At the PET-OMat-S+D3(BJ) (machine-learned potential) level, Bi3Te2Se (P-3m1) shows a cell volume per atom of 32 Å3/atom.
At the r2SCAN meta-GGA level, ordered Ga0.5Al0.5P0.5Sb0.5 (Cm) shows a hole effective mass (harmonic mean over directions) of 0.728 mₑ.